Computed values

With DFT (r2SCAN), we obtain for Np4Ru7Ge6 in Im-3m, #229 a Np magnetic moment of 3.11 Bohr magnetons.